Calculations on a zero-bias junction of FE ZrO2(001) (Pca2_1) with Ta-terminated TaN(111) on both sides (8 cation planes thick, rock-salt TaN strained to fit the film, abrupt single-domain model, polarization counted from cubic fluorite, at the interface that the polarization points away from) with r2SCAN+rVV10 (remark: not checked against measurements; an electrode reconstructed) yield a surface density of contacts between the film's O and the electrode's Ta of 22.5 per nm², a shortest O(film)–Ta(electrode) distance of 2.12 Å, a mean contact distance between the film's oxygen and the electrode's tantalum atoms of 2.18 Å, a surface density of contacts between the film's Zr and the electrode's Ta of 26.3 per nm², a shortest Zr(film)–Ta(electrode) distance of 2.95 Å and a mean contact distance between the film's zirconium and the electrode's tantalum atoms of 3.51 Å.
With r2SCAN+rVV10, we obtain for a shorted capacitor of polar (Pca21) Hf0.5Zr0.5O2 (001) between Ta(110) electrodes (8 cation planes thick, ordered alloy, bcc Ta strained to fit the film, abrupt single-domain model, polarization counted from cubic fluorite, at the interface that the polarization points away from) (remark: not checked against measurements) a surface density of contacts between the film's O and the electrode's Ta of 22.7 per nm², a shortest O(film)–Ta(electrode) distance of 2.10 Å, a mean contact distance between the film's oxygen and the electrode's tantalum atoms of 2.22 Å, a surface density of contacts between the film's Hf and the electrode's Ta of 17.7 per nm², a shortest Hf(film)–Ta(electrode) distance of 2.93 Å and a mean contact distance between the film's hafnium and the electrode's tantalum atoms of 3.65 Å.
With r2SCAN+rVV10, we obtain for (0001)-oriented wurtzite ZnO between short-circuited tantalum-terminated TaN(111) electrodes (8 cation planes thick, rock-salt TaN strained to fit the film, single domain, at the interface that the polarization points toward) (remark: not checked against measurements; an interface reacted; the film reconstructed here) a surface density of contacts between the film's O and the electrode's Ta of 33.3 per nm², a shortest O(film)–Ta(electrode) distance of 2.17 Å and a mean contact distance between the film's oxygen and the electrode's tantalum atoms of 2.18 Å.
With r2SCAN+rVV10, we obtain for a Pca2_1 Hf0.5Zr0.5O2(001) ferroelectric capacitor with TaN(110) top and bottom electrodes in short circuit (8 cation planes thick, ordered alloy, rock-salt TaN strained to fit the film, abrupt single-domain model, polarization counted from cubic fluorite, at the interface that the polarization points toward) (remark: not checked against measurements; the film reconstructed here) a surface density of contacts between the film's O and the electrode's Ta of 12.6 per nm², a shortest O(film)–Ta(electrode) distance of 2.05 Å, a mean contact distance between the film's oxygen and the electrode's tantalum atoms of 2.15 Å, a surface density of contacts between the film's Zr and the electrode's N of 5.0 per nm², a shortest Zr(film)–N(electrode) distance of 2.19 Å and a mean contact distance between the film's zirconium and the electrode's nitrogen atoms of 2.36 Å.